Computed values

[r2SCANh] Cu4KAsS4 (P2_1), single point on the r2SCAN geometry: calculated Eg^dir = 2.12 eV